First-principles data

r2SCAN predicts that tetragonal Rh6RuMn (space group P4/mmm) has a compression modulus of 255 GPa.

HSE06 gives trigonal KCsSeS (space group P3m1) a calculated direct gap E_g^dir of 2.38 eV and a calculated band gap with SOC of 2.10 eV.

r2SCAN gives FeB-type zirconium monogermanide an unscreened Drude ħω_p of 2.49 eV, a minimum principal-axis bare plasma energy ħω_p,min of 2.41 eV, a lowest plasmon energy ħω_pl of 17.72 eV, a solar absorptance at zero transmittance of 46 %, a light transmittance τ_v of a 10 nm layer of 27 % and a hyperbolic window width of 0.00 eV.

r2SCAN+rVV10 gives monoclinic PuBr2Cl6 (space group C2/c) a magnetic polarization J of 0.17 T.

r2SCAN predicts that orthorhombic NiFe2 (space group Cmcm) has a volume-specific absorption cross-section σ_abs/V of a small sphere in H₂O (400–700 nm) of 15 μm²/μm³ and a volume-specific absorption cross-section σ_abs/V of a small sphere in H₂O (700–1350 nm) of 5.5 μm²/μm³.

r2SCAN predicts that tetragonal AgMg2Sc2 (space group I4/mmm) has a formation enthalpy of -0.12 eV per atom.

r2SCAN+rVV10 gives monoclinic NbSrRbS4 (space group P21/m) a minimum niobium–sulfur bond distance d_min of 2.27 Å, a minimum strontium–sulfur bond distance d_min of 3.02 Å and a minimum rubidium–sulfur bond distance d_min of 3.35 Å.

r2SCAN gives hexagonal Al3Ta5C (space group P63/mcm) a Ta 5d contribution to N(E_F) in states per eV per Ta atom of 0.45, an Al 3p contribution to N(E_F) in states per eV per Al atom of 0.066 and a C 2p contribution to N(E_F) in states per eV per C atom of 0.13.

r2SCAN gives orthorhombic Ni3Fe5 (space group Fmmm) a net magnetic moment μ of 2.01 μ_B/atom. Measurements on Fe0.625Ni0.375 (alloy) find a saturation moment per atom of 1.914 μB (2 K, mean moment, mainly fcc).

HSE06 predicts that monoclinic C6H2N3Cl3 (space group P21) has a calculated direct gap E_g^dir of 4.24 eV and a calculated band gap with SOC of 4.08 eV.

r2SCAN gives BaPtGa4 (space group Cmcm) a Fermi-level density of states g(E_F) in the presence of SOC of 0.33 per eV per atom.

r2SCAN+rVV10 gives C14H12N4O5 (space group P-1) an electron occupation of the 2p subshell per carbon atom of 2.7, a VBM-referenced center of mass of the occupied C 2p partial DOS of -5.29 eV, an electron occupation of the 1s subshell per hydrogen atom of 0.6, a VBM-referenced center of mass of the occupied H 1s partial DOS of -6.02 eV, an electron occupation of the 2p subshell per oxygen atom of 4.3 and a VBM-referenced center of mass of the occupied O 2p partial DOS of -4.24 eV.